Calculated properties

According to MS2, the Sc_Sn× defect (7-fold site) in Sc₂Ir₃Sn₂ [No. 160] (supercell size: 28 atoms) has a density of states within about 0.4 eV of the Fermi level of 0.436 states/eV per atom.